Calculated properties

| Formula | Case | Functional | Mean Bader charge of In [e] | Mean Bader charge of Zr [e] | Mean Bader charge of O [e] |
|---|---|---|---|---|---|
| P21/c monoclinic phase of ZrO<sub>2</sub> with In dopants at 6.25% of cation sites and charge-neutralizing O vacancies at 1.56% of sites | zero external stress, random alloy modelled by one Zr<sub>30</sub>In<sub>2</sub>O<sub>63</sub> SQS | r2SCAN+rVV10 | 2.00 | 2.68 | -1.34 |